Within ensemble Monte Carlo (on r2SCAN's valleys corrected by HSE06), hexagonal magnesium nitride (Mg3N2) (P63/mmc) (bands: hse06, direction: fastest, kelvin: 600, field: 100, length: 50) is found to have a peak electron drift velocity at 600 K of 2.30 10⁷ cm/s, a field E at which electron vd reaches 90% of v_max at 600 K of 190 kV/cm, a threshold field Eth for peak electron velocity at 600 K of 250 kV/cm, an electron drift velocity reduction from E_peak to 2E_peak (T = 600 K) of 28 %, a drift velocity of electrons at 600 K in an electric field of 100 kV/cm of 1.24 10⁷ cm/s and an average carrier energy for electrons at 600 K under a 100 kV/cm applied field of 0.113 eV.

tetragonal LuIrPt2Si (P4mm) was studied in PBEsol, where its ρ equals 15.34 g/cm³, its energy relative to the most stable decomposition products equals 160 meV per atom and its density of states at the Fermi level equals 0.23 per eV per atom.

trigonal Zr3Te4 (P-3m1) was studied in r2SCAN+D4, where its magnetization M equals 0.00 μB per atom.

Within PBEsol, hexagonal ScMoN2 (P63/mmc) is found to have a magnetization M of 0.00 μB per atom.